compound & system & theory & remark & surface energy (mean of both faces, relative to the equally strained crystal) [J/m²] & energy relative to the bulk monoclinic (P21/c) phase without strain [meV per cation] & energy of the equally strained crystal that it was cut from relative to the bulk monoclinic (P21/c) phase without strain [meV per cation] & magnitude of the difference between its faces' vacuum levels [eV] \\
\hline
free-standing HfO2 slab (parent phase: monoclinic P21/c, orientation: (010), cation layers: 6) & uncapped, biaxial strain: +3% & HSE06 on r2SCAN+rVV10 geometries & not checked against measurements & 1.65 & 521.2 & 40.5 & 0.00 \\